{"formula": "rhombohedral OPb", "sg": "No. 160", "xc": "r2SCAN meta-GGA", "electron density-of-states effective mass [m_0]": 0.626, "lightest principal electron mass [m_0]": 0.236, "heaviest principal electron mass [m_0]": 0.36, "energy separation to the next conduction band at the CBM [eV]": 4.75, "hole DOS mass [m_0]": 1.54, "lowest hole effective mass in any crystal direction [m_0]": 0.453}
{"formula": "tetragonal BeCa2N2", "sg": "No. 139", "xc": "r2SCAN meta-GGA", "electron density-of-states effective mass [m_0]": 0.36, "lightest principal electron mass [m_0]": 0.28, "heaviest principal electron mass [m_0]": 0.43, "energy separation to the next conduction band at the CBM [eV]": 1.58, "hole DOS mass [m_0]": 2.92, "lowest hole effective mass in any crystal direction [m_0]": 0.76}
{"formula": "tetragonal O4PbSi", "sg": "No. 141", "xc": "r2SCAN meta-GGA", "electron density-of-states effective mass [m_0]": 0.20, "lightest principal electron mass [m_0]": 0.20, "heaviest principal electron mass [m_0]": 0.21, "energy separation to the next conduction band at the CBM [eV]": 2.04, "hole DOS mass [m_0]": 4.51, "lowest hole effective mass in any crystal direction [m_0]": 2.50}
{"formula": "monoclinic Ga2InSe3", "sg": "No. 8", "xc": "r²SCAN+rVV10", "electron density-of-states effective mass [m_0]": 0.13, "lightest principal electron mass [m_0]": 0.14, "heaviest principal electron mass [m_0]": 0.14, "energy separation to the next conduction band at the CBM [eV]": 0.84, "hole DOS mass [m_0]": 0.71, "lowest hole effective mass in any crystal direction [m_0]": 0.14}
{"formula": "tetragonal Ba2HfS4", "sg": "No. 139", "xc": "r²SCAN+rVV10", "electron density-of-states effective mass [m_0]": 0.91, "lightest principal electron mass [m_0]": 0.19, "energy separation to the next conduction band at the CBM [eV]": 1.02, "hole DOS mass [m_0]": 2.22, "lowest hole effective mass in any crystal direction [m_0]": 0.56, "hole effective mass in the heaviest direction [m_0]": 1.74}
{"formula": "rhombohedral GeI2La2", "sg": "No. 166", "xc": "r²SCAN+D4", "electron density-of-states effective mass [m_0]": 2.53, "smallest vertical gap to the next band up among states near the conduction band edge [eV]": 1.53, "lightest principal electron mass [m_0]": 0.34, "heaviest principal electron mass [m_0]": 40.14, "energy separation to the next conduction band at the CBM [eV]": 1.62, "hole DOS mass [m_0]": 6.98}
{"formula": "tetragonal AgCuI2", "sg": "No. 115", "xc": "r²SCAN+D4", "electron density-of-states effective mass [m_0]": 0.20, "smallest vertical gap to the next band up among states near the conduction band edge [eV]": 1.56, "lightest principal electron mass [m_0]": 0.20, "heaviest principal electron mass [m_0]": 0.21, "energy separation to the next conduction band at the CBM [eV]": 1.76, "hole DOS mass [m_0]": 2.22}
{"formula": "rhombohedral Br3Ge2InSe2", "sg": "No. 160", "xc": "r²SCAN+rVV10", "electron density-of-states effective mass [m_0]": 4.31, "lightest principal electron mass [m_0]": 1.23, "heaviest principal electron mass [m_0]": 8.62, "energy separation to the next conduction band at the CBM [eV]": 2.14, "hole DOS mass [m_0]": 5.43, "lowest hole effective mass in any crystal direction [m_0]": 0.86}
{"formula": "orthorhombic KLuPo3Zn", "sg": "No. 63", "xc": "r²SCAN+rVV10", "electron density-of-states effective mass [m_0]": 0.23, "lightest principal electron mass [m_0]": 0.15, "heaviest principal electron mass [m_0]": 0.35, "energy separation to the next conduction band at the CBM [eV]": 0.65, "hole DOS mass [m_0]": 0.53, "lowest hole effective mass in any crystal direction [m_0]": 0.12}
{"formula": "rhombohedral double perovskite CrO6OsSr2", "xc": "r2SCAN meta-GGA", "electron density-of-states effective mass [m_0]": 3.03, "lightest principal electron mass [m_0]": 1.83, "heaviest principal electron mass [m_0]": 1.99, "energy separation to the next conduction band at the CBM [eV]": 0.10, "hole DOS mass [m_0]": 4.49, "lowest hole effective mass in any crystal direction [m_0]": 2.04}
{"formula": "orthorhombic AuHgRbSe2", "sg": "No. 67", "xc": "r²SCAN+rVV10", "electron density-of-states effective mass [m_0]": 0.50, "lightest principal electron mass [m_0]": 0.21, "heaviest principal electron mass [m_0]": 0.84, "energy separation to the next conduction band at the CBM [eV]": 0.48, "hole DOS mass [m_0]": 1.12, "lowest hole effective mass in any crystal direction [m_0]": 0.42}
{"formula": "In2PSBr", "sg": "P3m1", "xc": "r²SCAN+rVV10", "electron density-of-states effective mass [m_0]": 0.17, "lightest principal electron mass [m_0]": 0.16, "heaviest principal electron mass [m_0]": 0.21, "energy separation to the next conduction band at the CBM [eV]": 1.76, "hole DOS mass [m_0]": 2.15, "lowest hole effective mass in any crystal direction [m_0]": 0.71}
{"formula": "TlOCN", "sg": "Ima2", "xc": "r2SCAN meta-GGA", "electron density-of-states effective mass [m_0]": 0.98, "lightest principal electron mass [m_0]": 0.47, "heaviest principal electron mass [m_0]": 0.71, "energy separation to the next conduction band at the CBM [eV]": 0.63, "hole DOS mass [m_0]": 0.81, "lowest hole effective mass in any crystal direction [m_0]": 0.62}
{"formula": "triclinic BHg2O3", "sg": "No. 2", "xc": "r²SCAN+D4", "electron density-of-states effective mass [m_0]": 1.21, "smallest vertical gap to the next band up among states near the conduction band edge [eV]": 0.45, "lightest principal electron mass [m_0]": 0.31, "heaviest principal electron mass [m_0]": 1.55, "energy separation to the next conduction band at the CBM [eV]": 0.68, "hole DOS mass [m_0]": 2.89}
{"formula": "orthorhombic AsCrK2", "sg": "No. 63", "xc": "r²SCAN+rVV10", "electron density-of-states effective mass [m_0]": 4.37, "lightest principal electron mass [m_0]": 1.46, "heaviest principal electron mass [m_0]": 2.67, "energy separation to the next conduction band at the CBM [eV]": 0.00, "hole DOS mass [m_0]": 4.46, "lowest hole effective mass in any crystal direction [m_0]": 1.50}
{"formula": "BaHfN2", "sg": "P4/nmm", "xc": "r²SCAN+rVV10", "electron density-of-states effective mass [m_0]": 0.99, "lightest principal electron mass [m_0]": 0.21, "energy separation to the next conduction band at the CBM [eV]": 0.15, "hole DOS mass [m_0]": 2.85, "lowest hole effective mass in any crystal direction [m_0]": 0.61, "hole effective mass in the heaviest direction [m_0]": 3.56}
{"formula": "AuI", "sg": "P42/ncm", "xc": "r²SCAN+rVV10", "electron density-of-states effective mass [m_0]": 1.31, "lightest principal electron mass [m_0]": 0.39, "heaviest principal electron mass [m_0]": 0.55, "energy separation to the next conduction band at the CBM [eV]": 0.10, "hole DOS mass [m_0]": 1.17, "lowest hole effective mass in any crystal direction [m_0]": 0.42}
{"formula": "tetragonal GeO4Zn2", "sg": "No. 91", "xc": "r2SCAN meta-GGA", "electron density-of-states effective mass [m_0]": 0.27, "lightest principal electron mass [m_0]": 0.27, "heaviest principal electron mass [m_0]": 0.28, "energy separation to the next conduction band at the CBM [eV]": 2.98, "hole DOS mass [m_0]": 6.99, "lowest hole effective mass in any crystal direction [m_0]": 1.48}
{"formula": "tetragonal AgAlTe2", "sg": "No. 115", "xc": "r²SCAN+rVV10", "electron density-of-states effective mass [m_0]": 0.15, "lightest principal electron mass [m_0]": 0.14, "heaviest principal electron mass [m_0]": 0.21, "energy separation to the next conduction band at the CBM [eV]": 0.88, "hole DOS mass [m_0]": 1.42, "lowest hole effective mass in any crystal direction [m_0]": 0.55}
{"formula": "rhombohedral InMg2O6Sb", "sg": "No. 146", "xc": "r2SCAN meta-GGA", "electron density-of-states effective mass [m_0]": 0.33, "lightest principal electron mass [m_0]": 0.33, "heaviest principal electron mass [m_0]": 0.34, "energy separation to the next conduction band at the CBM [eV]": 3.97, "hole DOS mass [m_0]": 13.31, "lowest hole effective mass in any crystal direction [m_0]": 3.01}
{"formula": "rhombohedral AgI6InMg", "sg": "No. 146", "xc": "r2SCAN meta-GGA", "electron density-of-states effective mass [m_0]": 6.40, "lightest principal electron mass [m_0]": 1.41, "heaviest principal electron mass [m_0]": 9.38, "energy separation to the next conduction band at the CBM [eV]": 2.33, "valence-band density-of-states effective mass in r2SCAN [m_0]": 11.01, "lowest hole effective mass in any crystal direction [m_0]": 2.62}
{"formula": "tetragonal I5InPb2", "sg": "No. 140", "xc": "r²SCAN+rVV10", "electron density-of-states effective mass [m_0]": 1.00, "lightest principal electron mass [m_0]": 0.31, "heaviest principal electron mass [m_0]": 35.38, "energy separation to the next conduction band at the CBM [eV]": 0.61, "hole DOS mass [m_0]": 1.18, "lowest hole effective mass in any crystal direction [m_0]": 0.78}
{"formula": "NbVO5", "sg": "Cmcm", "xc": "r²SCAN+rVV10", "electron density-of-states effective mass [m_0]": 1.56, "lightest principal electron mass [m_0]": 0.31, "energy separation to the next conduction band at the CBM [eV]": 0.03, "hole DOS mass [m_0]": 13.95, "lowest hole effective mass in any crystal direction [m_0]": 1.70, "vertical energy spacing from the valence band edge to the next band below [eV]": 0.02}
{"formula": "monoclinic Bi3BrCl3Sb", "sg": "No. 12", "xc": "r²SCAN+rVV10", "electron density-of-states effective mass [m_0]": 0.36, "lightest principal electron mass [m_0]": 0.15, "heaviest principal electron mass [m_0]": 1.74, "energy separation to the next conduction band at the CBM [eV]": 0.19, "hole DOS mass [m_0]": 0.95, "lowest hole effective mass in any crystal direction [m_0]": 0.31}
{"formula": "orthorhombic BiBrCdO2", "sg": "No. 63", "xc": "r²SCAN+D4", "electron density-of-states effective mass [m_0]": 0.61, "smallest vertical gap to the next band up among states near the conduction band edge [eV]": 0.95, "lightest principal electron mass [m_0]": 0.38, "heaviest principal electron mass [m_0]": 1.35, "energy separation to the next conduction band at the CBM [eV]": 1.06, "hole DOS mass [m_0]": 4.50}
{"formula": "triclinic S3SiTl2", "sg": "No. 2", "xc": "r2SCAN meta-GGA", "electron density-of-states effective mass [m_0]": 1.13, "lightest principal electron mass [m_0]": 0.30, "heaviest principal electron mass [m_0]": 1.80, "energy separation to the next conduction band at the CBM [eV]": 1.15, "hole DOS mass [m_0]": 2.36, "lowest hole effective mass in any crystal direction [m_0]": 0.67}
{"formula": "BiSbI2", "sg": "C2/m", "xc": "r²SCAN+rVV10", "electron density-of-states effective mass [m_0]": 0.45, "lightest principal electron mass [m_0]": 0.13, "heaviest principal electron mass [m_0]": 2.48, "energy separation to the next conduction band at the CBM [eV]": 0.64, "hole DOS mass [m_0]": 0.53, "lowest hole effective mass in any crystal direction [m_0]": 0.44}
{"formula": "TlAgSe", "sg": "P4/nmm", "xc": "r²SCAN+rVV10", "electron density-of-states effective mass [m_0]": 0.45, "lightest principal electron mass [m_0]": 0.14, "heaviest principal electron mass [m_0]": 0.29, "energy separation to the next conduction band at the CBM [eV]": 2.18, "hole DOS mass [m_0]": 3.66, "lowest hole effective mass in any crystal direction [m_0]": 0.40}
{"formula": "trigonal BrGeSi", "sg": "No. 164", "xc": "r2SCAN meta-GGA", "electron density-of-states effective mass [m_0]": 1.11, "lightest principal electron mass [m_0]": 0.17, "heaviest principal electron mass [m_0]": 15.25, "energy separation to the next conduction band at the CBM [eV]": 0.51, "hole DOS mass [m_0]": 1.26, "lowest hole effective mass in any crystal direction [m_0]": 0.39}
{"formula": "monoclinic Br3Y2", "sg": "No. 12", "xc": "r2SCAN meta-GGA", "electron density-of-states effective mass [m_0]": 4.46, "lightest principal electron mass [m_0]": 0.99, "heaviest principal electron mass [m_0]": 38.19, "energy separation to the next conduction band at the CBM [eV]": 0.31, "hole DOS mass [m_0]": 8.32, "lowest hole effective mass in any crystal direction [m_0]": 3.07}
{"formula": "rhombohedral AgBiSe2", "sg": "No. 166", "xc": "r2SCAN meta-GGA", "electron density-of-states effective mass [m_0]": 0.237, "lightest principal electron mass [m_0]": 0.14, "heaviest principal electron mass [m_0]": 0.71, "energy separation to the next conduction band at the CBM [eV]": 1.88, "hole DOS mass [m_0]": 1.586, "lowest hole effective mass in any crystal direction [m_0]": 0.273}
{"formula": "Sr3P4", "sg": "Fdd2", "xc": "r2SCAN meta-GGA", "electron density-of-states effective mass [m_0]": 0.987, "lightest principal electron mass [m_0]": 0.46, "heaviest principal electron mass [m_0]": 1.84, "energy separation to the next conduction band at the CBM [eV]": 0.12, "hole DOS mass [m_0]": 4.709, "lowest hole effective mass in any crystal direction [m_0]": 1.834}